Calculated properties

At the DFT (PBEsol) level, BaZnBiH (P3m1) shows a formation energy of -0.61 eV/atom.